{"formula": "trigonal Nb2CH", "sg": "No. 156", "xc": "r²SCAN", "mean atomic volume [Å³ per atom]": 11}